With PBE, we obtain for CoIr$_2$ (100) (space group Immm) (6.7 Å thin film) a mean density of states in a window of roughly ±0.2 eV centred on E$_F$ of 1.297 states/eV per atom, a spin polarisation near the Fermi level of -18.41 % and a highest spin magnetic moment among all atomic sites of 1.691 μ_B.